DFT results

intermetallic Hf2ZrScAl6 (space group No. 5); vdW-DF2; density of electronic states g(E) within roughly 0.4 eV on either side of the Fermi level: 0.641 states/eV per atom
titanium trialuminide (space group No. 139), point defect Au_Al (site 5 of 5), 8.33% Au; optB88-vdW; density of electronic states g(E) within roughly 0.4 eV on either side of the Fermi level: 0.496 states/eV per atom
lanthanum rhodium zinc phosphide La2Rh3ZnP4 (space group No. 115); DFT-HSE06; density of electronic states g(E) within roughly 0.4 eV on either side of the Fermi level: 0.277 states/eV per atom
Ti3IrO (space group I4/mcm), neutral H interstitial, 30-atom cell; r2SCAN+D3(BJ)-ATM; density of electronic states g(E) within roughly 0.4 eV on either side of the Fermi level: 0.745 states/eV per atom
intermetallic CoFe (space group No. 99); DFT-PBEsol; density of electronic states g(E) within roughly 0.4 eV on either side of the Fermi level: 0.835 states/eV per atom; spin polarization ratio near the Fermi energy: -55.42 %; largest on-site spin moment: 2.768 Bohr magnetons; vs experiment: CoFe (Pm-3m): ordered moment 2.9 μB (for Fe)
YZnSn (space group P63/mmc), Ca substituting for Y (next to 6 Zn), 1 in 12; DFT-PBEsol; density of electronic states g(E) within roughly 0.4 eV on either side of the Fermi level: 0.186 states/eV per atom
intermetallic TiMo5PtAl (space group No. 25); r2SCAN-L; density of electronic states g(E) within roughly 0.4 eV on either side of the Fermi level: 0.981 states/eV per atom
lanthanum zinc gallium germanide LaZn2GaGe (space group No. 67), point defect Al_Ge, 1 in 6; HSEsol; density of electronic states g(E) within roughly 0.4 eV on either side of the Fermi level: 0.179 states/eV per atom
intermetallic Hf6Fe5Co (space group No. 71); DFT-PBEsol; density of electronic states g(E) within roughly 0.4 eV on either side of the Fermi level: 0.612 states/eV per atom; spin polarization ratio near the Fermi energy: 22.41 %; largest on-site spin moment: 0.678 Bohr magnetons
intermetallic Co4Pt3Pd (space group No. 123); DFT-r2SCAN; density of electronic states g(E) within roughly 0.4 eV on either side of the Fermi level: 0.846 states/eV per atom; spin polarization ratio near the Fermi energy: -64.91 %; largest on-site spin moment: 2.171 Bohr magnetons
MgWRh6 (space group P4/mmm), Ca substituting for Mg, 1 in 4; DFT-PBEsol; density of electronic states g(E) within roughly 0.4 eV on either side of the Fermi level: 0.862 states/eV per atom
strontium copper oxide SrCu2O3 (space group No. 65), point defect Hf_Sr, 1 in 6; r2SCAN+rVV10; density of electronic states g(E) within roughly 0.4 eV on either side of the Fermi level: 0.323 states/eV per atom
intermetallic Fe5Co3Pt8 (space group No. 6), point defect Ru_Fe (site 3 of 5), 1 in 10; EV93; density of electronic states g(E) within roughly 0.4 eV on either side of the Fermi level: 0.809 states/eV per atom; spin polarization ratio near the Fermi energy: -40.48 %; net spin magnetisation per cell: 45.63 Bohr magnetons; largest on-site spin moment: 3.135 Bohr magnetons
LaV2Si2C (space group P4/mmm), neutral V vacancy, 24-atom cell; DFT-PBEsol; density of electronic states g(E) within roughly 0.4 eV on either side of the Fermi level: 0.643 states/eV per atom; spin polarization ratio near the Fermi energy: -1.70 %; net spin magnetisation per cell: 0.696 Bohr magnetons; largest on-site spin moment: 0.350 Bohr magnetons
MnIr3Al2 (space group P4/mmm), neutral Mn vacancy, 24-atom cell; DFT (LDA); density of electronic states g(E) within roughly 0.4 eV on either side of the Fermi level: 0.458 states/eV per atom; spin polarization ratio near the Fermi energy: 19.81 %; net spin magnetisation per cell: 3.272 Bohr magnetons; largest on-site spin moment: 3.307 Bohr magnetons
intermetallic Co3Pt2Ni3 (space group No. 115); MGGAC; density of electronic states g(E) within roughly 0.4 eV on either side of the Fermi level: 0.695 states/eV per atom; spin polarization ratio near the Fermi energy: -60.98 %; largest on-site spin moment: 2.137 Bohr magnetons